First-principles data

formula	method	remark	phonon heat capacity C_v(100 K) in the harmonic approximation [J g⁻¹ K⁻¹]	phonon heat capacity C_v(150 K) in the harmonic approximation [J g⁻¹ K⁻¹]	phonon heat capacity C_v(200 K) in the harmonic approximation [J g⁻¹ K⁻¹]	phonon heat capacity C_v(250 K) in the harmonic approximation [J g⁻¹ K⁻¹]	phonon heat capacity C_v(300 K) in the harmonic approximation [J g⁻¹ K⁻¹]	phonon heat capacity C_v(400 K) in the harmonic approximation [J g⁻¹ K⁻¹]
melt-quenched amorphous Si29.1Al3.5Mg2.1O65.4	r2SCAN+rVV10	a learned potential made the glass	0.265	0.418	0.548	0.656	0.747	0.885
amorphous Ge14Sb5Te81	r2SCAN+rVV10	a learned potential made the glass	0.173	0.190	0.198	0.201	0.203	0.206